According to PBE, Ni4Si3Ge (Pm) (-1.5% (010) biaxial strain) has a volume per atom of 12 Å³ per atom.
According to r2SCAN, HfTiIr2Si4 (Pm) (external pressure of 3 GPa) has a first-shell Hf bond distance (max.) of 2.982 angstrom and a volume strain εV of -1.679 %.